Computed values

Crystal	Symmetry	System	Functional	Remark	Result
Y2CrAgC	P4/mmm	Zr_Y, 1 in 12	DFT (r2SCAN)	-	energy of substitution 0.36 eV
ordered SnS1.5Se0.5	C2/m	two-dimensional crystal, 1 layer	DFT (r2SCAN)	-	E_vac − E_CBM 5.16 eV
MgZr6N	P-1	Nb_Zr (14-fold site), 1 in 18	HSE03+SOC	-	DOS within ~0.4 eV of EF 0.736 states/eV per atom
ScAu8Ga2(001) surface	P-1	14.8 Å film	DFT (r2SCAN)	doubtful: it includes the strain energy of another functional's geometry	E_surf 0.71 J/m^2
LiRuO3	Pnma	(001) surface, 10.0 Å film	HSEsol	-	ionization potential 6.30 eV
MgNi2Si2(100) surface	I4/mmm	9.5 Å film	DFT-PBEsol	-	DOS within ~0.2 eV of EF 0.429 states/eV per atom
MnGa	R-3m	Re_Mn (site 1 of 3), 1 in 13	MACE-MPA-0 (machine-learned potential)	-	energy of substitution 0.64 eV
WTi2SiC4	Pm	Si_i^0, 32-atom cell, from the pure elements	SOGGA	doubtful: it includes the strain energy of another functional's geometry	defect formation energy 0.02 eV